Calculated properties

PBE0-D3(BJ)//ωB97X-D3(BJ) predicts that dissociative electron capture by gaseous GaCl₂(PH₃) to form the GaCl₂⁻ anion and neutral PH₃ (remark: not checked against measurements) has a thermochemical threshold E_th(0 K) of -2.47 eV.
ωB97M-V//ωB97X-D3(BJ) predicts that the gas-phase dissociative electron attachment e⁻ + TaBr4 → TaBr3 + Br⁻ (remark: not checked against measurements; a ground state's spin is unsure) has a thermochemical threshold E_th(0 K) of 0.49 eV.